Computed values

[hybrid DFT (HSE06)] LiMoO2 in P-1, #2: calculated least direct gap = 1.97 eV, density = 6.15 g/cm³
[hybrid DFT (HSE06)] 1T-hafnium disulphide: calculated least direct gap = 2.72 eV
[hybrid DFT (HSE06)] Na3LaAl2P4 in P2/m, #10: calculated least direct gap = 1.26 eV
[hybrid DFT (HSE06)] LiTlZnSe2 in P3m1, #156: calculated least direct gap = 1.59 eV
[r2SCANh] thallous oxide in R-3m, #166: calculated least direct gap = 1.18 eV, calculated band gap with spin-orbit coupling = 1.06 eV, density = 9.79 g/cm³, energy above competing phases = -94 meV/atom; vs experiment: density 10.36 g/cm³ (rhombohedral)
[r2SCAN+D4] Pt2Xe3F14 in P-1: calculated least direct gap = 0.34 eV
[hybrid DFT (HSE06)] NaBiTi2O6 in R3: calculated least direct gap = 4.14 eV; vs experiment: Na0.5Bi0.5TiO3 (alloy, R3c): optical gap 3.03 eV (ceramic, direct-gap Tauc plot, UV-visible Tauc plot)
[r2SCAN+U] Ba2MnNbO6 in I4/mmm, #139: calculated least direct gap = 1.31 eV
[hybrid DFT (HSE06)] Ir3TeBr7 in Cm, #8: calculated least direct gap = 2.09 eV
[hybrid DFT (HSE06)] Na2PdH6 in P-3m1, #164: calculated least direct gap = 3.80 eV
[hybrid DFT (HSE06)] Mo3Se2S4 in Cmcm, #63: calculated least direct gap = 1.62 eV
[DFT (r2SCAN)] CsScO2 in Fd-3m, #227: calculated least direct gap = 3.73 eV